Simulation summary

PBEsol gives MnRhTe (F-43m, #216) a lowest optical phonon at the zone centre (negative if imaginary) of 169.1 cm⁻¹.